Ba6NiCu (space group P-31c), Au substituting for Ni, 1 in 4 by DFT-PBEsol => energy of substitution -1.55 eV
cubic Laves phase ScCo₂, neutral cobalt vacancy (VCo), 24-atom host supercell by DFT-PBEsol => near-Fermi-level density of states (DOS, window half-width ≈ 0.4 eV) 1.175 states/eV per atom, spin polarisation of the electronic states near the Fermi level -31.74 %, net μ_spin per cell 10.5 Bohr magnetons, largest local spin magnetic moment μ_spin 0.930 Bohr magnetons
Sc4SbTe3 (space group Cmmm), neutral Sb vacancy, 32-atom cell by DFT (r2SCAN) => mean outward relaxation of the nearest neighbours around the defect -0.423 angstrom, maximum host-atom displacement 1.268 angstrom
HfMnAu₄ (space group P4/mmm, No. 123) by hybrid DFT (HSE06) (remark: doubtful: it includes the strain energy of another functional's geometry) => formation energy -0.44 eV/atom
Ag4Cu (space group Cmcm), (001) surface, 4.0 Å film by SOGGA (remark: doubtful: it includes the strain energy of another functional's geometry) => surface energy 1.28 J/m^2
nickel disulfide (NiS₂) (space group P2₁/c, No. 14), two-dimensional crystal, 1L by hybrid DFT (HSE06) => computed band gap 2.51 eV; vs observed: bulk NiS2 (Pa-3): band gap 0.27 eV
6H-zinc(II) sulfide (space group P6₃mc, No. 186), substitutional arsenic impurity at the zinc site (AsZn) (site 2 of 3), 1 of 24 replaced by DFT (r2SCAN) => unit-cell parameter a 3.817 angstrom, c-axis lattice parameter 18.86 angstrom, ⟨d⟩ from the doped site to its 4 NNs 2.571 angstrom, relative change in volume per atom 1.316 %
barium molybdate (BaMoO₄) (space group C2/c, No. 15), substitutional calcium impurity at the molybdenum site (CaMo), 1 of 4 replaced by PBEsol+SOC => net μ_spin per cell 3.998 Bohr magnetons, largest local spin magnetic moment μ_spin 0.719 Bohr magnetons, maximum absolute m_orb over all atomic sites 0.004 Bohr magnetons
NiIn3AuAg (space group I4/mmm) by PET-OMat-S (machine-learned potential) => formation energy -0.01 eV/atom
RhPt₂Sn₄ (space group C2/m, No. 12) by optB88-vdW => near-Fermi-level density of states (DOS, window half-width ≈ 0.4 eV) 0.366 states/eV per atom
HfTiSnS₆, two-dimensional crystal by hybrid DFT (HSE06) => computed maximum gap around the Fermi energy 1.411 eV, computed E_LUMO − E_HOMO 1.411 eV
Mo₂IrRh (space group Pmm2, No. 25), neutral molybdenum vacancy (VMo) (site 2 of 2), 32-atom cell, chemical potentials of the pure elements by PET-OMAD-S (machine-learned potential) => formation energy E_f 2.89 eV
Ge₂Si₅C (space group Amm2, No. 38), neutral silicon vacancy (VSi) (site 3 of 4), 32-atom host supercell by DFT (r2SCAN) => mean outward relaxation of the nearest neighbours around the defect -0.504 angstrom, maximum host-atom displacement 0.547 angstrom
NbMoSe₂Te₂ (space group P6̄m2, No. 187) by DFT-PBEsol => near-Fermi-level density of states (DOS, window half-width ≈ 0.4 eV) 0.590 states/eV per atom
Pd₃CuGa₂ (space group P4/mmm, No. 123), (101) facet, slab thickness = 11.7 Å by HISS+SOC => work function 4.35 eV
PuNiC2 (space group Amm2), (010) surface, 6.8 Å film by rVV10 => net magnetic moment μ 1.35 Bohr magnetons per atom